Computed values

gas-phase ligand-exchange reaction BBr$_{3}$ + GeH$_{4}$ → BHBr$_{2}$ + GeH$_{3}$Br | transition-state theory with Eckart tunneling on PW6B95-D3(BJ)//ωB97X-D3(BJ) (remark: not checked against measurements) | log₁₀[k$_{∞}$(100 °C)/(cm³ molec⁻¹ s⁻¹)] -24.8 | log₁₀[k$_{∞}$(200 °C)/(cm³ molec⁻¹ s⁻¹)] -22.4 | log₁₀[k$_{∞}$(300 °C)/(cm³ molec⁻¹ s⁻¹)] -20.7 | log₁₀[k$_{∞}$(400 °C)/(cm³ molec⁻¹ s⁻¹)] -19.5
the gas-phase protolysis MoH2(EtCp)2 + HCl → MoH2(EtCp)Cl + EtCpH, EtCpH: 1-ethylcyclopentadiene | transition-state theory with Eckart tunneling on PBE0-D3(BJ)//ωB97X-D3(BJ) (remark: the same calculation in ωB97M-V missed its lab check on rates) | log₁₀[k$_{∞}$(100 °C)/(cm³ molec⁻¹ s⁻¹)] -27.5 | log₁₀[k$_{∞}$(200 °C)/(cm³ molec⁻¹ s⁻¹)] -24.6 | log₁₀[k$_{∞}$(300 °C)/(cm³ molec⁻¹ s⁻¹)] -22.7 | log₁₀[k$_{∞}$(400 °C)/(cm³ molec⁻¹ s⁻¹)] -21.4
oxidative addition reaction Ru(CO)$_{4}$ + HF → RuHF(CO)$_{4}$ in the gas phase | transition-state theory with Eckart tunneling on PW6B95-D3(BJ)//ωB97X-D3(BJ) (remark: the same calculation in ωB97M-V missed its lab check on rates; may be far slower at low pressure) | log₁₀[k$_{∞}$(100 °C)/(cm³ molec⁻¹ s⁻¹)] -23.8 | log₁₀[k$_{∞}$(200 °C)/(cm³ molec⁻¹ s⁻¹)] -21.6 | log₁₀[k$_{∞}$(300 °C)/(cm³ molec⁻¹ s⁻¹)] -20.1 | log₁₀[k$_{∞}$(400 °C)/(cm³ molec⁻¹ s⁻¹)] -19.0
gas-phase protolysis MgCp2 + HCOOH → Mg(HCOO)Cp + CpH | transition-state theory with Eckart tunneling on PBE0-D3(BJ)//ωB97X-D3(BJ) (remark: the same calculation in ωB97M-V missed its lab check on rates; overstated, as the saddle lies below the reactants) | log₁₀[k$_{∞}$(100 °C)/(cm³ molec⁻¹ s⁻¹)] -10.4 | log₁₀[k$_{∞}$(200 °C)/(cm³ molec⁻¹ s⁻¹)] -11.2 | log₁₀[k$_{∞}$(300 °C)/(cm³ molec⁻¹ s⁻¹)] -11.7 | log₁₀[k$_{∞}$(400 °C)/(cm³ molec⁻¹ s⁻¹)] -12.0
gas-phase ligand exchange Pt(CH3)3Cp + AlCl3 → Pt(CH3)3Cl + AlCpCl2 | transition-state theory with Eckart tunneling on ωB97M-V//ωB97X-D3(BJ) (remark: not checked against measurements; in ωB97M-V at 300 °C it's limited by the products' separation, so only an upper bound; overstated, as the saddle lies below the reactants) | log₁₀[k$_{∞}$(100 °C)/(cm³ molec⁻¹ s⁻¹)] -22.0 | log₁₀[k$_{∞}$(200 °C)/(cm³ molec⁻¹ s⁻¹)] -19.1 | log₁₀[k$_{∞}$(300 °C)/(cm³ molec⁻¹ s⁻¹)] -17.1 | log₁₀[k$_{∞}$(400 °C)/(cm³ molec⁻¹ s⁻¹)] -15.9
gas-phase ligand exchange Cu(dmap)2 + Zn(C2H5)2 → Cu(C2H5)(dmap) + Zn(C2H5)(dmap), dmap: 1-dimethylamino-2-propoxide | transition-state theory with Eckart tunneling on ωB97M-V//ωB97X-D3(BJ) (remark: not checked against measurements; overstated, as the saddle lies below the reactants) | log₁₀[k$_{∞}$(100 °C)/(cm³ molec⁻¹ s⁻¹)] -15.2 | log₁₀[k$_{∞}$(200 °C)/(cm³ molec⁻¹ s⁻¹)] -14.7 | log₁₀[k$_{∞}$(300 °C)/(cm³ molec⁻¹ s⁻¹)] -14.9 | log₁₀[k$_{∞}$(400 °C)/(cm³ molec⁻¹ s⁻¹)] -15.1
RhCl3 + GeH2 → Rh(GeH2Cl)Cl2 (insertion, gas phase) | transition-state theory with Eckart tunneling on CCSD(T)//ωB97X-D3(BJ) (remark: the same calculation in ωB97M-V missed its lab check on rates; in ωB97M-V at 300 °C it's limited by collisions, so only an upper bound; a ground state's spin is unsure; needs a change of spin, so may be far slower; overstated, as the saddle lies below the reactants; may be far slower at low pressure; its basis overbinds saddles with such heavy atoms, so the barrier is probably too low) | log10 of the HPL rate coefficient (cm³ molecule⁻¹ s⁻¹) on the singlet PES at 100 °C -9.5 | log10 of the HPL rate coefficient (cm³ molecule⁻¹ s⁻¹) on the singlet PES at 200 °C -9.5 | log10 of the HPL rate coefficient (cm³ molecule⁻¹ s⁻¹) on the singlet PES at 300 °C -9.4 | log10 of the HPL rate coefficient (cm³ molecule⁻¹ s⁻¹) on the singlet PES at 400 °C -9.4
the gas-phase ligand exchange Rh(hfac)(CO)2 + SiH2Cl2 → RhCl(CO)2 + SiH2ClOC(CF3)(CHC(CF3)(O)), hfac: hexafluoroacetylacetonate | transition-state theory with Eckart tunneling on r²SCAN-D4//ωB97X-D3(BJ) (remark: not checked against measurements; a lower saddle may exist) | log₁₀[k$_{∞}$(100 °C)/(cm³ molec⁻¹ s⁻¹)] -28.8 | log₁₀[k$_{∞}$(200 °C)/(cm³ molec⁻¹ s⁻¹)] -26.0 | log₁₀[k$_{∞}$(300 °C)/(cm³ molec⁻¹ s⁻¹)] -24.1 | log₁₀[k$_{∞}$(400 °C)/(cm³ molec⁻¹ s⁻¹)] -22.8